DFT results

RPBE + defect scattering theory run on Al1 Li1 (Fd-3m, no. 227), Al antisite on the Li site (Al_Li) (remark: not checked against measurements) finished: Δρ_0/c in the dilute limit = 10.0 μΩ cm per at.%